Calculated properties

We ran r2SCAN+rVV10 on dimethylaluminum chloride on clean NiO(100) (molecular adsorption, coverage 0.73 nm⁻²) (remark: no Hubbard U) and found that its largest C-H bond length change upon adsorption is 0.010 Å.
When randomly placed Si atoms on Ni sites in orthorhombic NiSi in #62 (6.2 defects per 100 lattice sites, i.e. 12% of the Ni sublattice) is calculated with PBEsol (remark: a cell changed shape, which a film might not allow), the shortest Ni–Ni distance is 2.39 Å, the smallest separation between any nickel atom and its nearest silicon neighbour is 2.21 Å and the shortest Si–Si distance is 2.33 Å.
We ran r2SCAN+rVV10 on La-doped wurtzite AlN with La on 33.3% of cation sites ((0001) layer biaxially strained by +3%, one Al32La16N48 quasirandom cell, no configurational averaging) and found that its Q_Bader(Al), mean is 2.46 e, its Q_Bader(La), mean is 1.81 e and its Q_Bader(N), mean is -2.25 e.
We ran scalar-relativistic r2SCAN on an isolated pair of neutral Ne and Hf atoms (lowest electronic state found) and found that its energy of the HOMO with the atoms 3.25 Å apart is -3.71 eV.